Formula; Symmetry; Case; Functional; Result
(150) orthorhombic Al2BeGaGeN5 surface; #20; -; r2SCAN meta-GGA; surface energy 2.34 J/m2
CaCu2O4; Fmmm; -; r2SCAN meta-GGA; "shear modulus 33 GPa; Young's modulus 88 GPa"
cubic CGeLa3; #221; -; r2SCAN+rVV10; net magnetic moment 0.00 μB/atom
tetragonal Cl6IMg2Rb3; #139; -; HSE06 hybrid DFT; calculated band gap 4.95 eV
hexagonal GaIn3N4; #186; -; HSE06 hybrid DFT; calculated band gap 1.14 eV
monoclinic Cd2HgTe3; #9; neutral vacant Te site (Va_Te), Te-rich conditions; r2SCAN+rVV10; formation energy 1.90 eV
rhombohedral AlIn3O6; #146; -; r2SCAN meta-GGA; "density 6.74 g/cm³; energy above competing phases 61 meV/atom; cohesive energy 4.92 eV/atom"
orthorhombic Ac2HfSe5; #62; -; r2SCAN meta-GGA; formation energy -2.08 eV/atom
tetragonal AlHO4Sr3; #140; -; r2SCAN meta-GGA; formation energy -2.76 eV/atom
(110) cubic RhRuY2 surface; #225; -; r2SCAN meta-GGA; work function 3.66 eV
trigonal Hf2Se3Te; #164; -; r2SCAN+rVV10; net magnetic moment 0.00 μB/atom
Ra6Pt2Se; C2/m; -; r2SCAN meta-GGA; formation energy -0.87 eV/atom